Calculated properties

monoclinic ZrO2, pair made of a Cl atom occupying an O lattice site and a Nb atom occupying a Zr lattice site, charge 0, spin 1, on the O site with 3 Zr at a mean 2.09 Å, about C1 symmetry, nucleus: Nb with 6 O at 2.11 to 2.24 Å and 1 Cl at 2.36 Å, part of the defect and with the most spin; HSE (remark: transition-metal guests' couplings missed their lab check; much of the isotropic part may be the PAW potential's error; the PAW potential put a test molecule's isotropic part far off; the orbital term is left out, and may be large); principal ⁹³Nb hyperfine value (smallest in size): -186 MHz; principal ⁹³Nb hyperfine value (middle in size): -255 MHz; principal ⁹³Nb hyperfine value (largest in size): -267 MHz; core-polarization part of the isotropic ⁹³Nb hyperfine coupling: -41.5 MHz
α-cristobalite SiO2(101) with 4.9 single silanols per nm², band of the bend of OH bonded to Hf and Si (one mode per cell) at the reacting site after the step O-HfCl3* + Me2NNH2 → O-HfCl2(NHNMe2)* + HCl (earlier: HfCl4 binds at O-H and loses Cl as HCl), 1.6 nm² cell; GGA-PBEsol (remark: not checked against measurements; the product may have lower forms; rough, from few k-points); infrared intensity (per cell, summed over both in-plane directions): 340 km/mol
gas-phase formation of AlH2(CH3) and Si(CH3)4 from AlH(CH3)2 and SiH(CH3)3 via ligand exchange; CCSD(T)//ωB97X-D3(BJ) (remark: not checked against measurements); reaction enthalpy at 298 K: -2.1 kJ/mol
amorphous HfO2 surface with an OH density of 6.7 nm⁻², reaction O-H* + Ta(NtBu)(NEt2)3 → O-Ta(NtBu)(NEt2)2* + HNEt2 (first ligand exchange), 1.19 nm² cell; ωB97M-V//r2SCAN+rVV10 (remark: r2SCAN+rVV10 missed its lab check on barriers; a barrierless path may exist; crowded by its periodic images; one patch of a glass that a learned potential made; other bonds change too); reverse barrier (from the adsorbed products): 0.96 eV
O_i near the Al2O3/GaN(0001) interface, 0.0 Å into the GaN from interface 2, the N face, (000-1), of GaN against Al2O3, bonded to 3 Ga at charge +2, bonded to 3 Al at charge -2; TASK (remark: one site in one model; a metastable level in HSE06; not converged with the cell's size; its depth differs with its charge; the same calculation in HSE06 missed its lab check); transition level above valence band of GaN (-1/-2): 0.33 eV
amorphous indium gallium oxide with an atomic In:Ga ratio of 1:5, In atom (bonded to 5 O and 1 H; to 6 O without the defect; 2.16 Å from the defect) at an O vacancy holding one H (charge +1; as H on metal; the missing O was bonded to 1 In and 2 Ga; nearest metals Ga at 1.9 Å, Ga at 2.1 Å, In at 2.2 Å, Ga at 3.6 Å and Ga at 3.6 Å); LAK on r2SCAN geometries (remark: such values missed their lab check, which had only other elements; a learned potential made the glass; the sign means little, as η is near 1); quadrupole coupling C_Q of ¹¹⁵In: -136 MHz
amorphous Ga2O3 (a-Ga2O3), Ga atom (bonded to 4 O; 3.77 Å from the defect) at interstitial H (charge +1; as a hydroxyl; nearest metals Ga at 2.4 Å, Ga at 2.5 Å, Ga at 2.7 Å, Ga at 3.0 Å and Ga at 3.5 Å); HSE06 on r2SCAN geometries (remark: such values missed their lab check; a learned potential made the glass; includes a lasting rearrangement of the glass); quadrupole coupling C_Q of ⁷¹Ga: 20.6 MHz
elementary step CHCCCO* + * → CHCC* + CO* on Ir(100); RPBE//rev-vdW-DF2; activation barrier from the adsorbed reactant: 0.45 eV
outdiffusion of hydrogen at the ZrSi2(021) surface with Si termination, axes c < a < b, 1.6 H atoms/nm², from its most stable site 2.58 to 5.16 Å deep to that up to 2.58 Å deep, no tunneling; BEEF-vdW + harmonic transition-state theory on rescaled rev-vdW-DF2 geometries and vibrations (remark: not checked against measurements); log10 of the rate constant in s⁻¹ (200 °C): 10.8; log10 of the rate constant in s⁻¹ (300 °C): 11.3; log10 of the rate constant in s⁻¹ (400 °C): 11.5
amorphous mixed oxide of indium, gallium and zinc in the atomic proportions 3:2:1, O atom (bonded to 1 In, 1 Ga and 1 Zn; 1.46 Å from the defect) at interstitial H (charge +1; as a hydroxyl; nearest metals Ga at 2.3 Å, Zn at 2.5 Å, Ga at 2.7 Å, In at 2.7 Å and Ga at 3.0 Å); HSE06 on r2SCAN geometries (remark: such values missed their lab check; a learned potential made the glass); quadrupole coupling C_Q of ¹⁷O: -3.24 MHz
amorphous indium zinc oxide with an atomic In:Zn ratio of 1:2, O atom (neighbours Zn at 1.96 Å (which has 4 O), Zn at 1.99 Å (4 O), In at 2.17 Å (6 O), Zn at 2.21 Å (5 O)), defect-free, quenched sample 1, 1 eV broadening, energy scale calibrated to ZnO's measured peak; r2SCAN with half a core hole (remark: not checked against measurements; a learned potential made the glass); peak cross-section of the O K-edge absorption (1st of 3 peaks): 1.04 Mb; peak cross-section of the O K-edge absorption (2nd of 3 peaks): 1.08 Mb; peak cross-section of the O K-edge absorption (3rd of 3 peaks): 0.67 Mb
a bilayer of H-MoSeTe (Se-Mo-Te from the bottom) on H-MoSeTe (Te-Mo-Se from the bottom) sliding from AbA BcB to AbA CaC stacking, sites lettered from the bottom, anions in capitals; r2SCAN+rVV10 (remark: not checked against measurements); energy of a shear domain wall (Frenkel-Kontorova model): 0.895 eV/nm; energy of a tensile domain wall (Frenkel-Kontorova model): 1.432 eV/nm; width of a tensile domain wall (Frenkel-Kontorova model): 5.94 nm
the aqueous cleavage of the Si-Ge bond of Si(OH)-Ge at a corner of a ten-atom cage cut from silicon and capped with H, as on a (111) face, with Si elsewhere (a cluster model of SiGe) by water, 3 further explicit waters, in pure water, direct path with no adduct; r2SCAN-D4/SMD//B3LYP-D4 (remark: this method missed its lab check; ωB97M-V's barriers for Ge and SiGe are far above those from measured etch rates); Gibbs energy barrier at 25 °C (largest rise from the reactants or any minimum reached first): 70.2 kJ/mol; log10 of the Eyring rate per bond in s⁻¹ (25 °C, in pure water): 0.5
amorphous In-Ga-Zn oxide (In:Ga:Zn = 2:1:3), O atom (bonded to 1 In, 1 Ga and 2 Zn; 2.84 Å from the defect) at an O vacancy holding one H (charge -1; as H on metal; the missing O was bonded to 2 In and 2 Zn; nearest metals In at 1.4 Å, In at 2.3 Å, Zn at 2.4 Å, Zn at 3.1 Å and Zn at 3.1 Å); r²SCAN (remark: not checked against measurements; a learned potential made the glass; it may ionize in a larger cell; metals trap two of the electrons, and in HSE06 such forms are almost never as stable as charge +1; without the cell's charged background, about 0.2 eV higher per unit of positive charge; with the core hole its sign may differ); initial-state O 1s binding-energy shift (relative to its element's mean in the defect-free film): 0.47 eV; initial-state O 1s binding-energy shift (relative to the same atom without the defect): -0.08 eV
O-deficient t-Hf0.5Zr0.5O2 (P42/nmc) with 1.56% of O sites vacant and uncompensated, clamped to the polar phase's (111) plane at +2% biaxial strain, in its own lowest orientation, one quasi-random Hf16Zr16O63 cell; r²SCAN (remark: the same calculation in r2SCAN+rVV10 missed its lab check; the tetragonal cell is distorted, and is tetragonal only on average); energy relative to the polar Pca21 film: 28.2 meV per formula unit
the gas-phase ligand exchange SiHCl3 + SiF4 → SiCl3F + SiHF3; transition-state theory with Eckart tunneling on r2SCAN-D4//ωB97X-D3(BJ) (remark: not checked against measurements); log10 of the rate constant in cm³ molecule⁻¹ s⁻¹ (100 °C, high-pressure limit): -39.5; log10 of the rate constant in cm³ molecule⁻¹ s⁻¹ (200 °C, high-pressure limit): -34.2; log10 of the rate constant in cm³ molecule⁻¹ s⁻¹ (300 °C, high-pressure limit): -30.7; log10 of the rate constant in cm³ molecule⁻¹ s⁻¹ (400 °C, high-pressure limit): -28.2
La-for-Al substitution at the (10-10) 180° domain wall of wurtzite-structure AlN, the zigzag inversion boundary IDB*, charge 0, one defect per 185 Å² of wall, wall moving held flat; r2SCAN+rVV10 (remark: not checked against measurements); barrier for the same area of wall without the defect: 6.034 eV
amorphous Al2O3 with 7.2 OH per nm², surface O atom (bonded to H and Al, and to Zr of the adsorbate; 0.2 Å above the adsorbate-free surface's top heavy atom) beside reacted Zr(NMe2)4 (turned into C8H25N4Zr (with H from the slab, on O)), coverage 0.45 per nm²; r2SCAN on r2SCAN+rVV10 geometries (remark: one small patch, and a learned potential made the glass; the surface is metastable, as it has a lower form; other products may be lower); Bader charge of O (ground state): -1.44 e; Bader charge of O (with the core hole, counting its charge): -0.89 e
SiC in P63mc, scandium on the silicon sublattice at the Si core of a basal 90° Shockley partial, 4H polytype, Burgers vector 1/3⟨1-100⟩, line along ⟨11-20⟩, glide plane (0001), core structure: glide set, with the double-period reconstruction, one defect per 12.3 Å of line; r²SCAN; distance from Sc to its nearest atom (in the bulk, charge -1): 2.11 Å; Löwdin charge of Sc (in the bulk, charge -1): 1.06 e
splitting of surface-bound CH3OH into surface-bound CH2OH and H on the ruthenium (10-15) surface already carrying 1.8 ethylcyclopentadienyl ligands per square nanometer, 1.69 nm² cell; optB88-vdW//rev-vdW-DF2 (remark: the same calculation in rev-vdW-DF2 missed its lab check on clean surfaces' barriers); activation barrier from the adsorbed reactant: 0.64 eV; reverse activation barrier from the separately adsorbed products: 0.91 eV
cyclo[CCHCHCHCH] adsorbed on a Sc/Si-terminated ScSi(010) slab (axes c < a < b); rev-vdW-DF2; net Bader charge on the adsorbate: -1.27 e; work function change on adsorption (one adsorbate per 1.16 nm²): 0.65 eV; highest harmonic wavenumber of the adsorbate: 3117 cm-1
a 3-atom Bi cluster on bare rutile TiO2(110), lowest heaped or upright form; r2SCAN+rVV10 (remark: depends on the slab's thickness); shortest Bi-Bi distance within the cluster: 2.79 Å; shortest distance to a surface O atom: 2.17 Å; net Bader charge on the cluster: 1.00 e; net Hirshfeld spin moment on the cluster: 0.0 μB; adhesion energy against the free cluster frozen in this shape (positive if bound): 1.68 eV
the reaction Ti(CH3)Cl3(g) + 2 SiH4(g) → TiSi2(s) + 2 H2(g) + CH4(g) + 3 HCl(g); CCSD(T) with measured sublimation enthalpies and rev-vdW-DF2's formation energy of the solid; reaction enthalpy at 298 K: 0.32 eV
Y(Hf) substitutional point defect at the 180° domain wall with (010) wall plane in FE orthorhombic Pca2_1 HfO2, with the tetragonal pattern reversed and the polar layers in register, which is locally Pbca, at -2% biaxial strain across the polar axis, charge -1, defect at (0, 0, 0) of the non-polar parent's cell, one defect per 52 Å² of wall, wall moving with oxygen crossing the cation plane; r2SCAN+rVV10 (remark: not checked against measurements; uncorrected for its images' field, which can attract the wall); barrier for the wall to step through the defect (easier direction): 0.816 eV; barrier for the wall to step through the defect (harder direction): 0.882 eV; highest overall climb for the wall to pass the defect (easier direction): 0.848 eV; highest overall climb for the wall to pass the defect (harder direction): 0.882 eV
SrZrO3 in the perovskite structure with 1 Ga and 1 F substituting for Zr and O, respectively, per 8 f.u., lowest arrangement found, stress-free, space group P1, pseudocubic axes a ≤ b ≤ c; PBEsol on r2SCAN+rVV10 geometries (remark: not checked against measurements); mean Born effective charge of Sr along a: 2.50 e; mean Born effective charge of Sr along b: 2.51 e; mean Born effective charge of Sr along c: 2.49 e; mean Born effective charge of Zr along a: 5.84 e; mean Born effective charge of Zr along b: 5.82 e; mean Born effective charge of Zr along c: 5.70 e
Si(111), with one OH on each top Si atom, ordered monolayer of the aminosilane C14H16F17NSi (O-H* + R-SiMe2(NMe2) → O-SiMe2R* + HNMe2, R = 1H,1H,2H,2H-perfluorodecyl), 2.23 molecules per nm², 2 per cell; optB88-vdW on rev-vdW-DF2 geometries (remark: this kind of calculation missed its lab check; such changes were mostly too negative); change in work function on coating (the step in the vacuum level, with no band bending): 0.49 eV